{"compound": "amorphous InGaZnO₄ quenched at 270 K/ps", "system": "O atom (bonded to 1 In, 1 Ga and 2 Zn; 3.72 Å from the defect) at interstitial H (charge +1; as a hydroxyl; nearest metals Zn at 2.4 Å, Zn at 2.5 Å, Zn at 2.6 Å, Ga at 2.6 Å and In at 2.6 Å)", "method": "DFT (r2SCAN)", "remark": "such values missed their lab check; a learned potential made the glass", "¹⁷O quadrupole coupling constant (C_Q) [MHz]": 2.84, "asymmetry parameter of the nuclear quadrupole interaction": 0.42}